Simulation summary

* Zn on Hf's site near the interface of amorphous HfO2 on amorphous InGaZnO4, 0.5 Å into the amorphous HfO2 from interface 2, at a site bonded to 8 O: hybrid DFT (HSE06) (remark: one site in one model; a metastable level; involves a charge at which the stack's own anions bond to each other; not converged with the cell's size; this method missed its lab check; includes rebonding) vertical trap level ET − EV(a-InGaZnO4) for charge -1 → 0 0.38 eV, E_rel (q: -1 → 0, after the vertical transition) 1.52 eV, mass-weighted atomic displacement on charge capture or emission, ΔQ (0/-1) 11.9 amu^½ Å